crystal & space group & case & method & result \\
\hline
Y$_{6}$SiTe$_{3}$S$_{2}$ & C2/m & neutral sulfur monovacancy (V$_{S}$), periodic cell with 36 atoms & HSE06 & density of states within about 0.4 eV of the Fermi level 0.345 states/eV per atom \\
Lu$_{3}$Sc$_{3}$In$_{2}$O & Fmm2 & - & r2SCAN & density of states within about 0.4 eV of the Fermi level 0.936 states/eV per atom; energy of mixing from Sc6In2O and Lu6In2O in the Fm-3m structure 8.965 meV/atom \\
YPd2Zn4 & P42/mnm & - & HSE06 & density of states within about 0.4 eV of the Fermi level 0.305 states/eV per atom \\
Ti$_{2}$InN & P6$_{3}$/mmc & erbium substituting for titanium (Er$_{Ti}$), 1-in-16 replacement & HSE06 & density of states within about 0.4 eV of the Fermi level 0.427 states/eV per atom; spin polarisation near the Fermi level -15.71 %; net spin moment of the cell 1.311 μB; largest spin moment on one atom 2.518 μB \\
TiW$_{2}$NbSe$_{8}$ & P-6m2 & - & LDA & density of states within about 0.4 eV of the Fermi level 0.383 states/eV per atom \\
CuZn$_{2}$GaSe$_{4}$ & R3m & neutral copper monovacancy (V$_{Cu}$), periodic cell with 32 atoms & r2SCAN & density of states within about 0.4 eV of the Fermi level 0.203 states/eV per atom \\
MnW2B4 & Immm & - & BEEF-vdW & density of states within about 0.4 eV of the Fermi level 0.456 states/eV per atom; spin polarisation near the Fermi level 1.95 %; largest spin moment on one atom 1.930 μB \\
NbV$_{4}$Pt$_{5}$ & P4/mmm & iron substituting for platinum (Fe$_{Pt}$) (site 3 of 3), x_Fe = 20% & PBEsol & density of states within about 0.4 eV of the Fermi level 0.926 states/eV per atom \\